r2SCAN gives the Ni-S pair (Ni on Cu's site and S on Cu's site) in Cu [Fm-3m] (108-site supercell, 4.40 Å apart, on lattice sites 4.37 Å apart, sharing 2 host neighbours) a closest S-Cu contact of 2.55 Å and an off-centre shift of sulfur relative to its lattice site of 0.02 Å.